{"formula": "CsAuTeSe2", "sg": "C2/c", "case": "(001) surface, 14.5 Å film", "xc": "DFT-PBEsol", "ionization energy [eV]": 4.69}
{"formula": "Cs2Pd3S4", "sg": "Fmmm, no. 69", "case": "(110) surface plane, 5.4 Å film", "xc": "DFT-HSE06", "ionization energy [eV]": 3.65}